DFT results

## cubic Y₂O₃ in Ia3̄, v_O-Hᵢ pair, charge +1, atom: Y with 5 O at 2.19 to 2.30 Å and 1 H at 2.38 Å, 2.4 Å from the defect
HSE06 ΔSCF on r²SCAN geometries results
remark: such values missed their lab check, which had only other elements; the H fills the vacancy
Y 3d core-level shift relative to the same site in the perfect crystal: 0.45 eV
Y 3d XPS chemical shift vs. the mean of all yttrium sites in the defect-free crystal: 0.42 eV